Calculated properties

Task: estimate the SevenNet-l3i5 (machine-learned potential) result for Hf4C2AsTe (P-6m2) (remark: without LO-TO splitting).
Answer: top optical phonon 560 cm-1

Task: estimate the DFT (r2SCAN) result for the (010) face of ZnCsAs (C2/m) (6.3 Å film).
Answer: surface energy 0.44 J/m2

Q: What does DFT (PBEsol) give for a neutral missing O atom (V_O) (site 5 of 6) in WZn2CuO6 (P1) (30-atom cell, from the pure elements)?
A: The defect formation energy is 2.74 eV.

Q: What does r2SCAN+rVV10 give for CoZrGe (Cmc2_1)?
A: The density of states within about 0.4 eV of the Fermi level is 0.837 states/eV per atom.